DFT results

an O vacancy with added N near the interface of amorphous HfO2 on amorphous In2O3 (5.4 Å into the amorphous HfO2 from interface 1) was studied in HISS (remark: one site in one model; shallow levels aren't counted; the passivant doesn't stay bonded at the defect; the defect moves or rebonds away from this site; a nearby site is lower; a lower state of another sort isn't counted; includes a wider rearrangement of the stack; a more oxidized form may be more stable), where its lowest-formation-energy charge state with the Fermi level at the valence band edge of amorphous In2O3 equals 5 e.